Q: What does LAK on r2SCAN geometries give for an In atom (with a share of the trapped electrons; neighbours O at 2.08, 2.26, 2.32 and 2.40 Å; nearest metal Zn at 2.64 Å; 3.47 Å from the defect) at interstitial H (charge -1; as a hydroxyl; nearest metals Zn at 2.3 Å, Zn at 2.4 Å, In at 2.5 Å, Ga at 2.6 Å and Ga at 2.8 Å) in amorphous indium gallium zinc oxide with an atomic ratio of In:Ga:Zn = 1:1:2 (remark: such values missed their lab check, which had only other elements; a learned potential made the glass; it may ionize in a larger cell; metals trap two of the electrons, and in HSE06 such forms are almost never as stable as charge +1)?
A: The ¹¹⁵In C_Q is -419 MHz and the EFG asymmetry parameter η is 0.47.

Q: What does LAK on r2SCAN geometries give for an O atom (bonded to 1 In and 3 Ga; 3.17 Å from the defect) at an O vacancy (charge +2; the missing O was bonded to 1 In and 2 Ga; nearest metals Ga at 2.1 Å, In at 2.2 Å, Ga at 2.4 Å, Zn at 3.0 Å and Ga at 3.0 Å) in amorphous InGaZnO4 (cooled at 270 K/ps) (remark: such values missed their lab check; a learned potential made the glass; includes a lasting rearrangement of the glass)?
A: The C_Q (e²qQ/h) of ¹⁷O is -2.82 MHz.

Q: What does HSE06 hybrid DFT give for a complex of a vacant nitrogen site and phosphorus substituting for nitrogen in alpha-gallium nitride (in its lowest form at each charge) (remark: not checked against measurements)?
A: The relaxation volume for q = -1, E_F at the VBM is 12.7 Å3, the Ω_rel for q = -1 with E_F at the conduction-band minimum is 6.6 Å3, the change in formation energy per unit tensile biaxial strain in the (001) plane for charge state -1 with the Fermi level at the valence band maximum is -159 meV/%, the lowest slope of formation energy vs. tensile strain among defect orientations, uniaxial stress along [100], charge -1, Fermi level at the valence band maximum is -104 meV/% and the formation energy change per unit tensile strain under [100] uniaxial stress, highest value over orientations, q = -1, E_F at the valence band maximum is 45 meV/%.

Task: estimate the optB88-vdW//rev-vdW-DF2 result for the bond scission of adsorbed CH2CNHCH2 that gives CH2CNHCH* and H* on rhodium (111) (remark: not checked against measurements).
Answer: Δ_rE for separately adsorbed species 0.05 eV